DFT results

At the DFT-r2SCAN level, dissolved La in MoP in P-6m2 (rich limits set by the pure elements or spontaneous vacancies, ignoring other compounds) (remark: this method missed its lab check; this route is in doubt) shows an equilibrium activation energy of diffusion by Mo vacancies, from its most stable site (Mo-rich) of 5.79 eV and an equilibrium activation energy of diffusion by Mo vacancies, from its most stable site (P-rich) of 4.38 eV. According to PBEsol on r²SCAN geometries, Re impurity in MoN (molybdenum mononitride) in Pnma (chemical potentials bounded by the elemental phases or spontaneous vacancy formation, competing compounds not considered) (remark: the same calculation in r2SCAN missed its lab check; the perfect host can distort, which makes this less sure; this route is in doubt) has an equilibrium activation energy of diffusion by Mo vacancies, from its most stable site (Mo-rich) of 3.95 eV and an equilibrium activation energy of diffusion by Mo vacancies, from its most stable site (N-rich) of 2.88 eV. According to PBEsol on r²SCAN geometries, Ge impurity in Mo2C (dimolybdenum carbide) in Pbcn (chemical potentials bounded by the elemental phases or spontaneous vacancy formation, competing compounds not considered) (remark: the same calculation in r2SCAN missed its lab check) has an equilibrium activation energy of diffusion by Mo vacancies, from its most stable site (Mo-rich) of 5.36 eV and an equilibrium activation energy of diffusion by Mo vacancies, from its most stable site (C-rich) of 5.06 eV.